Calculated properties

| Compound | Space group | Case | Functional | Remark | Result |
|---|---|---|---|---|---|
| diamond-cubic Ge | Fd-3m | vacancy of Ge next to interstitial F, at the measured lattice, charge -1, spin 1, about Cs symmetry, nucleus: Ge with 4 Ge at 2.45 to 2.47 Å, 4.17 Å from the atom with the most spin, mean of 2 alike | HSE | the ground state is unsure; probably depends on the cell's size; the isotropic part lacks core polarization | principal ⁷³Ge hyperfine value (smallest in size) -7.21 MHz; principal ⁷³Ge hyperfine value (middle in size) -7.41 MHz; principal ⁷³Ge hyperfine value (largest in size) -10.1 MHz |
| the gas-phase addition Mo((CH3)3CN)2Cl2 + HI → Mo((CH3)3CNH)((CH3)3CN)Cl2I | - | - | ωB97X-D3(BJ) | - | activation entropy at 298 K and 1 bar (from separated reactants, singlet path) -149.5 J/(mol K); zero-point contribution to the activation enthalpy (from separated reactants, singlet path) -0.2 kJ/mol |
| single oxygen vacancy near the interface between (100)-oriented orthorhombic HfO2 and the amorphous SiO2 beneath it | - | o-HfO2, d = 0.4 Å from interface 2, 2 Hf neighbours | r²SCAN | one site in one model; a metastable level in HSE06; the same calculation in HSE06 missed its lab check | transition level above valence band of orthorhombic HfO2 (+2/+1) 3.85 eV; transition level above valence band of orthorhombic HfO2 (+1/0) 3.83 eV; transition level above valence band of orthorhombic HfO2 (0/-1) 4.55 eV; transition level above valence band of orthorhombic HfO2 (-1/-2) 4.36 eV |
| α-cristobalite SiO2(101) with 4.9 single silanols per nm² | - | Sb atom (in HIOSb; bonded to O and I, and to O of the surface) of the adsorbed product of the step O-SbI2* + H2O → O-SbI(OH)* + HI (earlier: SbI3 binds at O-H and loses I as HI), coverage 0.61 per nm² | PBEsol ΔSCF on r²SCAN+rVV10 geometries | not checked against measurements; the product may have lower forms; less sure, as electrons probably drifted into a level that the hole pulls down | core-level Sb 3d5/2 binding-energy shift (relative to Sb bonded to 3 I in gaseous SbI3) 0.19 eV |
| Si vacancy with added 2 H near the interface of pseudomorphic Si0.5Ge0.5 on Si(001) | - | z = 3.4 Å into Si, with z = 0 at interface 1 | HSE | one site in one model; the defect moves or rebonds away from this site; not checked against measurements | binding energy (positive if bound) relative to 2 free H atoms (charge -1 before and after) 5.92 eV |
| Ru(0001) surface with a monolayer of hydrogen adsorbed at fcc hollow sites | - | O atom (in C8H21HfO4; bonded to C and Hf; O-C 1.40 Å, O-Hf 1.91 Å) of reacted Hf(OEt)4 (turned into C8H21HfO4 (with H from the slab, on Ru)), at a coverage of 0.63/nm² | r²SCAN on r²SCAN+rVV10 geometries | other products may be lower | Bader charge of O (ground state) -1.20 e; Bader charge of O (with the core hole, counting its charge) -0.71 e; adsorbate's gain of Bader electrons with the core hole (which overstates the charge transfer) 0.39 |
| cleavage of hydrogen from surface-bound CHCHCH, with CHCHC and H both staying adsorbed, on Mo5Si3(110) terminated by silicon | - | - | r²SCAN+rVV10//rev-vdW-DF2 | not checked against measurements | reaction energy (each species adsorbed separately) 0.18 eV |
| TaAl3 (tantalum trialuminide) | I4/mmm | D0₂₂ structure, equibiaxial tension in (110), normal direction relaxed | r²SCAN | not checked against measurements; in r2SCAN an instability sets in before the peak | ideal biaxial strength (first peak of the true stress) 26.0 GPa; engineering biaxial strain at the peak stress 18 %; ratio of the ideal strength to the biaxial modulus 0.071 |
| C2H5 adsorbed on Ir(111) precovered with 7.8 CO per nm² | - | 1.03 nm² cell | optB88-vdW//rev-vdW-DF2 | the same calculation in rev-vdW-DF2 missed its lab check on clean surfaces; the layer rearranges into a higher form than its reference, and a lower one may exist | formation energy (against CH4(g) and H2(g)) 1.28 eV; change in adsorption energy from the clean surface (positive if weaker) 0.53 eV |
| C_3≡C• near the diamond(111) interface with SiO2 | - | 0.9 Å into the diamond from interface 1 | r²SCAN | one site in one model; the same calculation in HSE06 failed its lab check on Si and SiC | transition level above valence band of diamond (0/-1) 2.65 eV |
| MFM capacitor at V = 0 (film: Pca21 Hf0.5Zr0.5O2 (001), both electrodes: Mo (110)) | - | 8 cation planes thick, ordered alloy, bcc Mo strained to fit the film, abrupt single-domain model, polarization counted from cubic fluorite, with 1 O added for each outermost cation at its top interface, at the bottom electrode | RPBE on r²SCAN+rVV10 geometries | the same calculation in r2SCAN+rVV10 missed its lab check; includes any change in the interface's bonding | change in the electron barrier on polarization switching (pointing away from the electrode minus toward it) 0.08 eV |
| theta-aluminium oxide | C2/m | (H(i) + Vac(Al)) complex, Q = 0, S = 1, Al site, CN 4, avg. d(Al–O) = 1.77 Å, ~C1 | HSE | - | net spin on all the Al atoms -0.03 electrons; net spin on all the H atoms 0.00 electrons; net spin on all the O atoms 2.03 electrons |